Simulation summary

formula & space group & functional & calculated electronic band gap [eV] \\
\hline
Cd$_3$Pb$_3$Se$_2$Te$_4$ & Cm & LDA & 0.93 \\
Y$_3$LuTe$_2$SeS & Pm & r²SCAN & 0.00 \\